Relaxed structures from a DFT study of Mg substituting for Ti at the (113) twin boundary in C54 TiSi2

They can include metastable forms and reference structures, such as a clean host or a free molecule. Learned potentials proposed many of the starting structures, and made any amorphous part.

A bicrystal and its third vector (MgSi96Ti47), relaxed in r2SCAN:
144
Lattice="9.5151 0 0.0088 3.6002 7.5218 0.0074 0.0264 0.0153 28.579" pbc="T T T"
Si 4.847 6.026 0.622
Si 9.605 6.026 0.629
Si 2.335 2.708 0.801
Si 7.093 2.708 0.799
Si 7.171 7.115 0.991
Si 11.926 7.113 1.003
Ti 4.74 3.604 1.322
Ti 9.496 3.605 1.334
Ti 1.096 0.752 1.965
Ti 5.854 0.753 1.961
Si 2.355 4.86 2.135
Si 7.114 4.861 2.131
Si 3.53 1.891 2.764
Si 8.286 1.89 2.766
Si 4.792 5.92 3.018
Si 9.555 5.918 3.025
Si 5.931 3.068 3.508
Si 10.688 3.067 3.522
Ti 11.902 7.048 3.683
Ti 7.144 7.05 3.67
Ti 3.535 4.156 4.312
Ti 8.293 4.156 4.309
Si 1.132 0.712 4.502
Si 5.89 0.716 4.496
Si 5.936 5.317 5.125
Si 10.688 5.314 5.139
Si 3.576 1.808 5.27
Si 8.338 1.809 5.273
Si 3.6 6.421 5.849
Si 8.362 6.424 5.84
Ti 5.938 2.954 6.045
Ti 10.698 2.947 6.065
Ti 2.355 0.05 6.642
Ti 7.115 0.046 6.629
Si 8.301 4.119 6.848
Si 3.536 4.11 6.857
Si 4.71 1.198 7.415
Si 9.469 1.191 7.44
Si 5.973 5.216 7.614
Si 10.747 5.207 7.638
Si 2.407 2.31 8.191
Si 7.165 2.301 8.16
Ti 3.573 6.358 8.399
Ti 8.345 6.369 8.388
Ti 9.512 3.445 9.008
Ti 4.758 3.455 8.99
Si 7.093 0.005 9.178
Si 5.936 7.515 9.196
Si 2.343 4.608 9.847
Si 7.136 4.609 9.76
Si 4.793 1.082 9.921
Si 9.559 1.073 9.964
Si 4.798 5.722 10.525
Si 9.6 5.692 10.49
Ti 2.388 2.237 10.738
Ti 7.132 2.267 10.686
Ti 7.144 6.83 11.349
Ti 11.934 6.813 11.343
Si 9.529 3.362 11.533
Si 4.736 3.444 11.568
Si 5.963 0.475 12.026
Si 1.183 0.479 12.162
Si 7.033 4.419 12.298
Si 2.585 4.377 12.468
Si 3.769 1.514 12.658
Si 8.403 1.525 12.657
Ti 4.757 5.63 13.072
Mg 9.399 5.581 13.18
Ti 6.023 2.554 13.772
Ti 10.7 2.655 13.817
Si 11.976 6.627 13.814
Si 6.978 6.735 13.817
Si 3.576 1.516 14.93
Si 8.322 1.519 14.922
Si 6.108 4.807 15.057
Si 10.838 4.821 15.207
Si 1.214 0.403 15.256
Si 5.991 0.473 15.445
Ti 3.684 3.932 15.614
Ti 8.452 3.897 15.742
Ti 7.312 6.786 16.284
Ti 12.074 6.785 16.274
Si 1.313 2.647 16.458
Si 6.08 2.695 16.468
Si 4.903 5.637 17.058
Si 9.624 5.689 17.091
Si 3.623 1.62 17.333
Si 8.371 1.618 17.334
Si 2.479 4.481 17.812
Si 7.234 4.502 17.857
Ti 1.273 0.483 17.973
Ti 6.028 0.509 18.035
Ti 4.871 3.389 18.627
Ti 9.633 3.391 18.629
Si 7.288 6.837 18.823
Si 12.041 6.827 18.82
Si 2.477 2.225 19.444
Si 7.244 2.239 19.455
Si 4.834 5.742 19.58
Si 9.594 5.737 19.608
Si 4.808 1.131 20.181
Si 9.575 1.117 20.164
Ti 2.475 4.594 20.364
Ti 7.232 4.599 20.384
Ti 6.058 7.497 20.959
Ti 10.816 7.499 20.963
Si 4.871 3.44 21.176
Si 9.629 3.433 21.178
Si 3.704 6.348 21.74
Si 8.461 6.355 21.748
Si 2.426 2.336 21.943
Si 7.184 2.333 21.948
Si 6.006 5.239 22.504
Si 10.766 5.233 22.503
Ti 4.832 1.182 22.716
Ti 9.59 1.179 22.715
Ti 3.648 4.097 23.318
Ti 8.407 4.096 23.316
Si 2.48 0.025 23.497
Si 7.238 0.019 23.502
Si 6.048 2.933 24.127
Si 10.805 2.929 24.133
Si 3.623 6.466 24.262
Si 8.381 6.463 24.265
Si 3.603 1.828 24.841
Si 8.362 1.825 24.837
Ti 6.051 5.278 25.036
Ti 10.808 5.277 25.04
Ti 1.25 0.727 25.649
Ti 6.008 0.727 25.646
Si 3.665 4.09 25.888
Si 8.425 4.088 25.887
Si 7.205 7.085 26.43
Si 11.961 7.085 26.436
Si 5.897 3.136 26.793
Si 10.655 3.137 26.8
Si 4.692 6.015 26.94
Si 9.451 6.014 26.946
Ti 3.642 1.893 27.375
Ti 8.401 1.892 27.372
Si 1.23 0.943 28.083
Si 5.988 0.943 28.08
Ti 2.449 4.943 28.08
Ti 7.206 4.944 28.078
